Formula	Symmetry	System	Theory	Remark	Result
AuV₄	No. 87	on the lattice of Ta4Au	r²SCAN+SOC	-	electronic density of states near the Fermi level (within about 0.2 eV) 1.227 states/eV per atom
AgAl	No. 6	-	rMS-RPBEl	-	electronic density of states near the Fermi level (within about 0.2 eV) 0.271 states/eV per atom
C₃W₄	No. 65	on the lattice of V4C3	vdW-DF2	-	electronic density of states near the Fermi level (within about 0.2 eV) 0.336 states/eV per atom
ReS₃SeW	No. 156	-	vdW-DF-cx	-	electronic density of states near the Fermi level (within about 0.2 eV) 0.478 states/eV per atom
MnSn	No. 198	-	HISS	-	electronic density of states near the Fermi level (within about 0.2 eV) 0.423 states/eV per atom; spin polarization around the Fermi energy -23.76 %; largest local spin magnetic moment μ_spin 4.466 Bohr magnetons
Al₂At₃	No. 141	-	r2SCAN	doubtful: the k-mesh, or the interpolation on it, may be too coarse	electronic density of states near the Fermi level (within about 0.2 eV) 0.445 states/eV per atom
BaGaRh	No. 129	on the lattice of SrRhGa	r2SCAN	-	electronic density of states near the Fermi level (within about 0.2 eV) 0.325 states/eV per atom
Mn₃Nb₂V	No. 123	on the lattice of TaNb2Mn3	LDA	-	electronic density of states near the Fermi level (within about 0.2 eV) 0.439 states/eV per atom
Cu2Zn3	R-3m	on the lattice of Pd2Zn3	r²SCAN+SOC	-	electronic density of states near the Fermi level (within about 0.2 eV) 0.226 states/eV per atom
Al₄CaZn	No. 216	on the lattice of CaMgAl4	mBEEF	-	electronic density of states near the Fermi level (within about 0.2 eV) 0.432 states/eV per atom
GaNi₃	No. 139	-	PBEsol	-	electronic density of states near the Fermi level (within about 0.2 eV) 1.304 states/eV per atom; mean Fermi velocity ⟨v_F⟩ 1.852 10⁵ m/s; polarization-averaged intraband plasma energy 4.424 eV; unscreened plasma energy in the basal plane 3.905 eV; intraband plasma frequency ω_p (E ∥ c) 5.312 eV; orientation-averaged ρλ product 8.250 10⁻¹⁶ Ω m²
CGeSi6	Amm2	-	LDA	-	electronic density of states near the Fermi level (within about 0.2 eV) 0.099 states/eV per atom
C15 Co₂Ti	-	+2% biaxial strain in the (110) plane	LDA	-	electronic density of states near the Fermi level (within about 0.2 eV) 1.452 states/eV per atom
In₃Pd₂	No. 164	-2.4% uniaxial strain along [0001]	HSE06	-	electronic density of states near the Fermi level (within about 0.2 eV) 0.224 states/eV per atom; E_strain 7.223 meV/atom; stress along the uniaxial loading direction (positive for tension) -5.333 GPa
CuSnTa	No. 194	-	PBEsol	-	electronic density of states near the Fermi level (within about 0.2 eV) 0.810 states/eV per atom
AuGaPd₂Sn	No. 156	-	optB88-vdW	-	electronic density of states near the Fermi level (within about 0.2 eV) 0.486 states/eV per atom